Computed values

Compound; Space group; System; Functional; Remark; Result
monoclinic HfO2; No. 14; complex of calcium substituting for hafnium and nitrogen substituting for oxygen (Ca_Hf–N_O), charge -2, spin 1/2, on the O site with 4 Hf at a mean 2.20 Å, about C1 symmetry, nucleus: O with 3 Hf at 2.04 to 2.17 Å, 2.77 Å from the atom with the most spin; hybrid DFT (HSE06); -; "isotropic ¹⁷O hyperfine coupling a -9.47 MHz; axial ¹⁷O hyperfine coupling b (A∥ = a + 2b) -5.59 MHz; quadrupole coupling eQVzz/h of ¹⁷O -0.72 MHz; field-gradient asymmetry η 0.53; net spin on the atom (in its Voronoi cell) 0.033 electrons; net s spin on the atom (in its PAW sphere) 0.001 electrons"
α-Al2O3; -; complex of magnesium substituting for aluminum and magnesium substituting for aluminum (Mg_Al–Mg_Al), charge -1, spin 1/2, about C1 symmetry, nucleus: O with 2 Al at 1.83 to 1.95 Å and 2 Mg at 2.02 to 2.29 Å, with the most spin; DD-PBE0 on HSE06 geometries; -; "isotropic ¹⁷O hyperfine coupling a -49.5 MHz; axial ¹⁷O hyperfine coupling b (A∥ = a + 2b) -122 MHz; quadrupole coupling eQVzz/h of ¹⁷O -14.4 MHz; net spin on the atom (in its Voronoi cell) 0.795 electrons"
m-ZrO2; -; complex of yttrium substituting for zirconium and a hydrogen interstitial (Y_Zr–H_i), charge +1, spin 1/2, about C1 symmetry, nucleus: O with 2 Zr at 2.03 to 2.10 Å and 1 Y at 2.16 Å, 2.74 Å from the atom with the most spin; r2SCAN on HSE06 geometries; "a lower, rearranged state exists; in a test radical the isotropic part was over 25% off the all-electron value"; "isotropic ¹⁷O hyperfine coupling a -3.04 MHz; axial ¹⁷O hyperfine coupling b (A∥ = a + 2b) -2.95 MHz"